With r²SCAN+rVV10, we obtain for 2H-MoSe2 (P63/mmc) with S on 2.08% of the Se sites (6.7×10²⁰ cm⁻³) (bulk layered crystal, periodic array of neutral dopants, at the undoped r2SCAN+rVV10 lattice, site symmetry 3m) (remark: not checked against measurements) a mean nearest-neighbour distance of sulfur of 2.408 Å, an off-centre displacement of sulfur of 0.16 Å and a mean undoped-host bond length at the substitution site of 2.530 Å.